Calculated properties

At the B2GP-PLYP-D3(BJ)//ωB97X-D3(BJ) level, gas-phase e⁻ + WOCl4(tetrahydrofuran) → WCl4(tetrahydrofuran)⁺ + O + 2 e⁻ (thf: tetrahydrofuran) (remark: not checked against measurements) shows a thermodynamic threshold energy at 0 K of 13.37 eV.

At the B2GP-PLYP-D3(BJ)//ωB97X-D3(BJ) level, the gas-phase dissociative ionization e⁻ + SeCl(NHtBu) → SeCl⁺ + NHtBu + 2 e⁻ (remark: not checked against measurements) shows a thermodynamic threshold energy at 0 K of 11.84 eV.

At the CCSD(T)//ωB97X-D3(BJ) level, the gas-phase ion-pair formation e⁻ + SiBr(OMe)3 → SiBr(OMe)2⁻ + OCH3⁺ (rearranged) + e⁻ (remark: not checked against measurements) shows a thermodynamic threshold energy at 0 K of 10.21 eV.

According to r2SCAN-D4//ωB97X-D3(BJ), the gas-phase dissociative electron attachment e⁻ + AsMe2(OiPr) → AsMe(OiPr)⁻ + CH3 (remark: not checked against measurements) has a thermodynamic threshold energy at 0 K of 1.78 eV.

According to CCSD(T)//ωB97X-D3(BJ), the dissociative (e,2e) ionization of gas-phase Hf(GeH3)Cl3 to GeH3⁺ and neutral HfCl3 (remark: not checked against measurements) has a thermodynamic threshold energy at 0 K of 10.63 eV.

At the PBE0-D3(BJ)//ωB97X-D3(BJ) level, the gas-phase dissociative electron attachment e⁻ + Ni(OH)(dmap) → Ni(dmap) + OH⁻ (dmap: 1-dimethylamino-2-propoxo) (remark: not checked against measurements) shows a thermodynamic threshold energy at 0 K of 2.56 eV.

At the PBE0-D3(BJ)//ωB97X-D3(BJ) level, the gas-phase dissociative electron attachment e⁻ + SeH(OSiMe3) → Se(OSiMe3) + H⁻ (remark: not checked against measurements) shows a thermodynamic threshold energy at 0 K of 2.30 eV.

According to r2SCAN-D4//ωB97X-D3(BJ), the gas-phase dissociative ionization e⁻ + BMe2(NC4H8) → BMe2⁺ + NC4H8 + 2 e⁻ (ligand: pyrrolidino) (remark: not checked against measurements) has a thermodynamic threshold energy at 0 K of 11.02 eV.

According to CCSD(T)//ωB97X-D3(BJ), the gas-phase dissociative electron attachment e⁻ + SiCl3(StBu) → SiCl2(StBu)⁻ + Cl (remark: not checked against measurements) has a thermodynamic threshold energy at 0 K of 2.01 eV.

At the CCSD(T)//ωB97X-D3(BJ) level, the gas-phase dissociative ionization e⁻ + La(SiMe3)Cl2 → La(SiMe3)Cl⁺ (rearranged) + Cl + 2 e⁻ (remark: not checked against measurements) shows a thermodynamic threshold energy at 0 K of 10.61 eV.

According to CCSD(T)//ωB97X-D3(BJ), the gas-phase dissociative electron attachment e⁻ + Hf(EtCp) → Hf + EtCp⁻ (remark: not checked against measurements; spin-contaminated; an atom's spin-orbit lowering may be too small) has a thermodynamic threshold energy at 0 K of 2.62 eV.

At the ωB97M-V//ωB97X-D3(BJ) level, the gas-phase dissociative ionization e⁻ + SeMe(OtBu) → Se(OtBu) + CH3⁺ + 2 e⁻ (remark: not checked against measurements) shows a thermodynamic threshold energy at 0 K of 12.23 eV.

At the ωB97M-V//ωB97X-D3(BJ) level, the gas-phase dissociative electron attachment e⁻ + SbMe2Ph → SbMePh + CH3⁻ (remark: not checked against measurements) shows a thermodynamic threshold energy at 0 K of 2.42 eV.

According to B2GP-PLYP-D3(BJ)//ωB97X-D3(BJ), the dissociative (e,2e) ionization of gas-phase Mn(CF3)(CO)4 to CO⁺ and neutral Mn(CF3)(CO)3 (remark: not checked against measurements) has a thermodynamic threshold energy at 0 K of 15.74 eV.

According to PBE0-D3(BJ)//ωB97X-D3(BJ), the gas-phase dissociative ionization e⁻ + SbMe2Ph → SbMePh + CH3⁺ + 2 e⁻ (remark: not checked against measurements) has a thermodynamic threshold energy at 0 K of 12.39 eV.

At the ωB97M-V//ωB97X-D3(BJ) level, the gas-phase dissociative electron attachment e⁻ + As(NEt2)2(OH) → As(NEt2)2⁻ + OH (remark: not checked against measurements) shows a thermodynamic threshold energy at 0 K of 2.75 eV.